Task: estimate the r2SCAN result for wurtzite AlN with Gd on 16.7% of the cation sites ((0001) film at +1% biaxial strain, one quasi-random Al40Gd8N48 cell, single domain) (remark: not checked against measurements).
Answer: elastic tensor component C11 300 GPa, elastic tensor component C12 123 GPa, elastic tensor component C13 110 GPa, elastic tensor component C33 285 GPa and elastic tensor component C44 97 GPa

Q: What does r2SCAN give for Hf₀.₅Zr₀.₅O₂ (polar orthorhombic, Pca2_1) co-doped with Al on 6.25% and Si on 3.12% of cation sites, with charge-compensating vacancies on 1.56% of the O sublattice (stress-free, one quasi-random Zr15Hf14Al2SiO63 cell, single domain, axis 1 the long one and 3 along the polarization as counted from fluorite) (remark: not checked against measurements; the polar phase is strongly distorted)?
A: The elastic tensor component C11 is 272 GPa, the elastic tensor component C22 is 386 GPa, the elastic tensor component C33 is 390 GPa, the elastic tensor component C23 is 135 GPa, the elastic tensor component C13 is 79 GPa and the elastic tensor component C12 is 112 GPa.

Task: estimate the HSE06 result for wurtzite AlN with Be on 4.17% of the cation sites and Ge on 4.17% of the cation sites (stress-free, one quasi-random Al44Be2Ge2N48 cell, single domain) (remark: not checked against measurements).
Answer: elastic tensor component C11 404 GPa, elastic tensor component C12 139 GPa, elastic tensor component C13 108 GPa, elastic tensor component C33 382 GPa and elastic tensor component C44 122 GPa

Q: What does r2SCAN give for Ti-doped polar orthorhombic HfO₂ (Pca2₁) with Ti on 6.25% of cation sites ((111) film at +2% biaxial strain, one quasi-random Hf30Ti2O64 cell, single domain, axis 1 the long one and 3 along the polarization as counted from fluorite) (remark: not checked against measurements)?
A: The elastic tensor component C11 is 192 GPa, the elastic tensor component C22 is 372 GPa, the elastic tensor component C33 is 373 GPa, the elastic tensor component C23 is 105 GPa, the elastic tensor component C13 is 32 GPa and the elastic tensor component C12 is 63 GPa.

Q: What does r2SCAN give for (Ca, Zr)-codoped w-AlN with Ca on 8.33% and Zr on 8.33% of cation sites ((0001) film at -1% biaxial strain, one quasi-random Al40Ca4Zr4N48 cell, single domain) (remark: not checked against measurements)?
A: The elastic tensor component C11 is 339 GPa, the elastic tensor component C12 is 146 GPa, the elastic tensor component C13 is 118 GPa, the elastic tensor component C33 is 311 GPa and the elastic tensor component C44 is 94 GPa.

Q: What does r²SCAN+rVV10 give for polar orthorhombic (Pca21) Hf0.5Zr0.5O2 with Ce on 6.25% of the cation sites ((111) film at +2% biaxial strain, one quasi-random Hf15Zr15Ce2O64 cell, single domain, axis 1 the long one and 3 along the polarization as counted from fluorite) (remark: not checked against measurements)?
A: The elastic tensor component C11 is 303 GPa, the elastic tensor component C22 is 374 GPa, the elastic tensor component C33 is 369 GPa, the elastic tensor component C23 is 117 GPa, the elastic tensor component C13 is 83 GPa and the elastic tensor component C12 is 110 GPa.

Q: What does LDA give for wurtzite Ga0.75Sc0.25N with Gd on 4.17% of the cation sites (stress-free, one quasi-random Ga34Sc12Gd2N48 cell, single domain) (remark: not checked against measurements)?
A: The elastic tensor component C11 is 287 GPa, the elastic tensor component C12 is 146 GPa, the elastic tensor component C13 is 125 GPa, the elastic tensor component C33 is 246 GPa and the elastic tensor component C44 is 74 GPa.

Task: estimate the r2SCAN result for w-GaN:Lu with Lu at 33.3% of cation sites ((0001) film at +1% biaxial strain, one quasi-random Ga32Lu16N48 cell, single domain) (remark: not checked against measurements).
Answer: elastic tensor component C11 251 GPa, elastic tensor component C12 123 GPa, elastic tensor component C13 114 GPa, elastic tensor component C33 209 GPa and elastic tensor component C44 76 GPa

Task: estimate the PBEsol result for polar orthorhombic (Pca21) ZrO2 with Ge on 6.25% of the cation sites ((111) film at -1% biaxial strain, one quasi-random Zr30Ge2O64 cell, single domain, axis 1 the long one and 3 along the polarization as counted from fluorite) (remark: not checked against measurements).
Answer: elastic tensor component C11 324 GPa, elastic tensor component C22 361 GPa, elastic tensor component C33 366 GPa, elastic tensor component C23 129 GPa, elastic tensor component C13 108 GPa and elastic tensor component C12 129 GPa

Q: What does r2SCAN give for wurtzite GaN with Fe on 8.33% of the cation sites (stress-free, one quasi-random Ga44Fe4N48 cell, single domain) (remark: not checked against measurements)?
A: The elastic tensor component C11 is 349 GPa, the elastic tensor component C12 is 134 GPa, the elastic tensor component C13 is 100 GPa, the elastic tensor component C33 is 383 GPa and the elastic tensor component C44 is 93 GPa.

Q: What does LDA give for polar o-HfO₂ co-doped on the cation sublattice with Ca (6.25%) and Mo (6.25%) (stress-free, one quasi-random Hf28Ca2Mo2O64 cell, single domain, axis 1 the long one and 3 along the polarization as counted from fluorite) (remark: not checked against measurements)?
A: The elastic tensor component C11 is 387 GPa, the elastic tensor component C22 is 389 GPa, the elastic tensor component C33 is 375 GPa, the elastic tensor component C23 is 132 GPa, the elastic tensor component C13 is 123 GPa and the elastic tensor component C12 is 154 GPa.

Task: estimate the HSE06 result for Te-doped polar orthorhombic Hf₀.₅Zr₀.₅O₂ (Pca2₁) with Te on 12.5% of cation sites (stress-free, one quasi-random Hf14Zr14Te4O64 cell, single domain, axis 1 the long one and 3 along the polarization as counted from fluorite) (remark: not checked against measurements).
Answer: elastic tensor component C11 331 GPa, elastic tensor component C22 345 GPa, elastic tensor component C33 355 GPa, elastic tensor component C23 115 GPa, elastic tensor component C13 99 GPa and elastic tensor component C12 138 GPa